Simulation summary

Task: estimate the r2SCAN meta-GGA result for Zr-site Zn in amorphous ZrB₂ (average over sites) (remark: not checked against measurements; a learned potential made the glass; some hops differ from the host atom's; sites were chosen for an easy hop of the host's atom).
Answer: binding energy to a neighbouring Zr vacancy (positive if they attract) 0.32 eV

Q: What does r2SCAN meta-GGA give for Zr-site Ga in amorphous ZrB₂ (average over sites) (remark: not checked against measurements; a learned potential made the glass; some hops differ from the host atom's; sites were chosen for an easy hop of the host's atom)?
A: The binding energy to a neighbouring Zr vacancy (positive if they attract) is 0.20 eV.